Formula & Symmetry & Case & Functional & Remark & Result \\
\hline
HfZrO4 (hafnium zirconium oxide) & Pc, #7 & Hf-site Mn, polar orthorhombic phase, Hf and Zr in alternate (001) planes, charge -2, spin 5/2, about C1 symmetry, nucleus: Hf with 7 O at 2.05 to 2.28 Å, 3.69 Å from the atom with the most spin & HSE06 hybrid DFT & - & integrated spin magnetization in the atom's Voronoi volume 0.005 electrons; integrated d spin density inside the atomic PAW sphere 0.005 electrons \\
rutile-phase GeO2 (space group P42/mnm) with 3.12% of the O atoms replaced by Cl (2.2×10²¹ cm⁻³) & - & periodically doped with neutral impurities, r2SCAN cell parameters from before doping, excluding SOC & LAK on r2SCAN geometries & not checked against measurements & height of the Fermi level above the conduction band bottom 1.454 eV \\
bare β-Si3N4 (0001) surface & - & surface N atom (bonded to 2 Si, and to C of the adsorbate; 0.3 Å below the adsorbate-free surface's top heavy atom; one of 2 alike) beside intact adsorbed Mo(CO)6, coverage = 0.67/nm2 & r2SCAN on r2SCAN+rVV10 geometries & the surface is metastable, as it has a lower form; at best metastable, as a reacted form is lower & ground-state Bader charge of N -1.91 e; Bader charge on core-ionised N, counting the hole's positive charge -1.54 e; highest minus lowest initial-state N 1s core-level shift (CLS) among like atoms 0.15 eV \\
h-BN & P63/mmc & Si on B's site, net spin 0 μB at charge +1 and 1 μB at charge 0 & DD-r2SCAN & - & mass-weighted lattice relaxation ΔQ between the +1 and 0 charge states 5.76 amu^½ Å; largest single-atom relaxation between charge states +1 and 0 0.84 Å \\
GaSb-I & - & Ga-site Ir & r2SCAN+rVV10 & - & dNN(Ir–Sb) at q = +1 2.55 Å; iridium displacement from the lattice site in the +1 charge state 0.00 Å; dNN(Ir–Sb) at q = 0 2.53 Å; iridium displacement from the lattice site in the 0 charge state 0.18 Å; dNN(Ir–Sb) at q = -1 2.53 Å; iridium displacement from the lattice site in the -1 charge state 0.17 Å \\
(110)-oriented silicon with hydrogen surface termination outside the reaction site & - & band of the antisymmetric C-H stretch of CH3 bonded to Ge (2 modes per cell) at the reacting site before the step CH3* + H* → CH4(g) (at two bonded surface atoms (Ge-CH3 and Ge-H)), 1.3 nm² supercell & r2SCAN+rVV10 & - & harmonic wavenumber of the lowest mode in the band 3129 cm^-1; maximum harmonic wavenumber among the band's modes 3152 cm^-1 \\
Si2N2O & - & recoiling N atom, sinoite structure, axes c < b < a, bonded to 3 Si, 200-atom cell at 0 K, kicked about 3° off [100], 59° from pointing at a bonded neighbour, on a line that passes 1.1 Å from the O atom 2.5 Å ahead, one trajectory after a recoil of 18.8 eV & r2SCAN molecular dynamics & - & kinetic energy of the primary knock-on atom at 26.95 fs 3.27 eV; kinetic energy of the primary knock-on atom at 38.87 fs 2.14 eV; kinetic energy of the primary knock-on atom at 59.47 fs 0.85 eV; kinetic energy of the primary knock-on atom at 89.31 fs 0.35 eV; kinetic energy of the primary knock-on atom at 131.42 fs 0.02 eV; kinetic energy of the primary knock-on atom at 194.57 fs 0.04 eV \\
transition state of the gas-phase protolysis Ru(dmpd)2 + CH3OH → Ru(CH3O)(dmpd) + Hdmpd & - & singlet path; Hdmpd: 2,4-dimethyl-1,3-pentadiene, dmpd: 2,4-dimethylpentadienyl & ωB97X-D3(BJ) & - & unsigned imaginary frequency νi 1199 cm^-1; sum of Hirshfeld charges on the atoms of the first reactant 0.09 e \\